First-principles data

formula & system & method & WBI of the Ge–O bond to the leaving group & IAO partial charge of the central Ge [e] & IAO charge q(O) of the leaving atom [e] & Ge–F Wiberg index for the newly created bond \\
\hline
second intermediate in the cleavage of the Ge–O bond of the GeO$_{2}$ cluster model Ge(OGeH$_{3}$)$_{2}$(OH)-OGeH$_{3}$ by HF$_{2}$⁻ in aqueous solution & 3 further explicit waters, etchant at 1 mol/L, associative path; at this point: adduct & ωB97M-V/SMD//B3LYP-D4 & 0.43 & 1.73 & -0.79 & 0.47 \\